Formula, Symmetry, Case, Theory, Remark, ¹³C isotropic hyperfine parameter a_iso [MHz], "Dipolar part of the ¹³C hyperfine interaction, (A∥ − A_iso)/2 [MHz]"
4H-SiC, P6₃mc, "O_C–Oᵢ pair, 4H polytype, charge +1, spin 1/2, on the hexagonal site of C, about Cs symmetry, nucleus: C with 4 Si at 1.87 to 1.89 Å, 4.68 Å from the atom with the most spin", r2SCAN on HSE06 geometries, this charge is never the stable one; in a test radical the isotropic part was over 25% off the all-electron value, 19.5, 1.72